Crystal	Space group	Case	Functional	Zn–B nearest-neighbour bond length for charge +2 [Å]	Zn–B nearest-neighbour bond length for charge 0 [Å]	Zn–B nearest-neighbour bond length for charge -2 [Å]
B4C	Cm	interstitial Zn	DD-RSH-CAM	2.01	1.95	1.96